DFT results

Calculations on CSi$_7$ [No. 8] with PBE (remark: doubtful: it includes the strain energy of another functional's geometry) yield a formation energy of 0.2 eV per atom.
Calculations on In$_2$SiS [No. 160] with r²SCAN+SOC yield a density of states within about 0.2 eV of the Fermi level of 0.139 states/eV per atom.
With rev-vdW-DF2, we obtain for Si$_3$C$_2$Ge [No. 156] (under 4 GPa pressure) a lattice constant a of 3.005 Å, a lattice constant c of 20.35 Å, a density of 3.776 g/cm³, a mean distance to the nearest neighbour of 1.966 Å, a shortest distance from C to its first shell of neighbours of 1.846 Å and a longest distance from C to its first shell of neighbours of 1.907 Å.
Calculations on chalcopyrite ZnSnP2 [I-42d] with optB86b-vdW (remark: doubtful: it includes the strain energy of another functional's geometry) yield a formation energy of -0.2 eV per atom. Experimentally, it has a formation enthalpy of -86.6 kJ/mol.
With MACE-MPA-0+D3(BJ) (machine-learned potential), we obtain for Ba2YBiO6 [P4/mmm] an elastic constant C44 of 52.97 GPa, a Poisson's ratio (Hill average) of 0.256, a longitudinal speed of sound in a polycrystal of 5.404 km/s, a transverse speed of sound in a polycrystal of 3.095 km/s and an elastic Debye temperature of 404.2 K.
With PBEsol, we obtain for tetragonal perovskite BTO (+0.75% equibiaxial strain in (100)) a lowest optical phonon at the zone centre (negative if imaginary) of -153.0 cm⁻¹, a mean electronic relative permittivity of 6.202 and a long-wavelength refractive index (mean over directions) of 2.490. When unstrained BaTiO3 (P4mm) is measured, the electronic permittivity is 5.76 (square of refractive index). When unstrained BaTiO3 (perovskite, P4mm) is measured, the refractive index is 2.4.
Calculations on WMoO$_4$ [No. 164] with rev-vdW-DF2 yield a calculated band gap of 0.4 eV.
Calculations on delta′-niobium mononitride [No. 194] (-0.5% equibiaxial strain in (0001)) with PBEsol yield a lowest optical phonon at the zone centre (negative if imaginary) of 180.8 cm⁻¹.
With PBE, we obtain for a nanosheet of MoSSe (remark: doubtful) an ionization energy of 6.0 eV.
With PBEsol, we obtain for MgCd$_2$PAs [No. 156] (uniaxially strained by +3.6% along [11$\bar{2}$0], zero transverse strain) an energy relative to the unstrained cell of 7.634 meV/atom and a uniaxial stress, positive in tension of 3.290 GPa.
Calculations on Si$_2$GeO$_6$ [No. 5] with PBEsol yield a volume of 13 Å³ per atom.
Calculations on Cu2BrI [P3m1] with HSE03 yield a calculated band gap of 2.0 eV.
With PBEsol, we obtain for Sn$_3$GeO$_8$ [No. 47] (-1.5% equibiaxial strain in (001)) a volume of 11 Å³ per atom.
With r²SCAN+SOC, we obtain for scheelite-type silver pertechnetate (uniaxially strained by +3% along [001], zero transverse strain) an electron effective mass of 1.20 electron masses.
With HSE06, we obtain for hexagonal-diamond germanium [No. 194] (-2% equibiaxial strain in (0001)) a calculated smallest direct gap of 0.203 eV.
With optB88-vdW, we obtain for ZrSSe [No. 156] (uniaxially strained by +2.4% along [11$\bar{2}$0], zero transverse strain) a lowest optical phonon at the zone centre (negative if imaginary) of 104.9 cm⁻¹.
With r²SCAN, we obtain for TiNb3O8 [Immm] (-3% biaxial strain in the (001) plane) a longest distance from Ti to its first shell of neighbours of 1.940 Å and a strain normal to the (001) plane of 1.204 %.
Calculations on Mg$_2$CuZnO$_4$ [No. 123] (with the lattice vectors of Mg$_2$CdZnO$_4$) with r²SCAN (remark: doubtful) yield a spin polarisation near the Fermi level of -44.00 % and a largest spin moment on one atom of 0.604 μB.
With PBEsol, we obtain for Nb2MoCN2 [P3m1, trigonal] a resistivity times mean free path, ρλ (along c) of 57.12 10⁻¹⁶ Ω m².
Calculations on Ge$_3$Si [No. 115] with PBE yield a volume of 23 Å³ per atom.
Calculations on MgGe$_3$Zn$_2$O$_6$ [No. 156] with r²SCAN+rVV10 yield a calculated smallest direct gap of 0.677 eV.
Calculations on TiWGe [No. 189] ((11$\bar{2}$0) in-plane biaxial strain of +1%, no out-of-plane cell relaxation) with PBEsol yield a density of states within about 0.2 eV of the Fermi level of 0.889 states/eV per atom, an energy relative to the unstrained cell of 3.390 meV/atom and a mean in-plane stress, positive in tension of 4.015 GPa.
With PBEsol, we obtain for Cs4HfTiCl12 [R-3m] a calculated smallest direct gap of 2.391 eV.
Calculations on Ca$_3$Fe$_2$AlSi$_3$ [No. 194] with PBE yield a volume of 21 Å³ per atom.
Calculations on SnSiS$_4$ [No. 5] with RPBE yield a calculated smallest direct gap of 1.792 eV.
With PET-OMAD-S (machine-learned potential), we obtain for Ta$_3$C$_2$ [No. 160] (remark: without LO-TO splitting) a highest zone-center phonon of 687 cm⁻¹.
With PET-OMat-S (machine-learned potential), we obtain for HfZrTi2Re8 [P3m1] (remark: without LO-TO splitting) a highest zone-center phonon of 260 cm⁻¹.
With PET-MAD-S 1.6 (machine-learned potential), we obtain for WMoCSi [P3m1] (-2% biaxial strain in the (0001) plane) a volume of 12 Å³ per atom.
Calculations on SnGeC$_{14}$ [No. 115] (+1% equibiaxial strain in (001)) with LDA yield a volume of 7 Å³ per atom.
Calculations on HfZrTi$_2$O$_8$ [No. 119] with PBE yield a formation energy of -3.2 eV per atom.
With r²SCAN, we obtain for NaZnP [No. 129] a formation energy of -0.5 eV per atom.
Calculations on Al$_3$As$_2$Sb [No. 119] with LDA yield a volume of 24 Å³ per atom.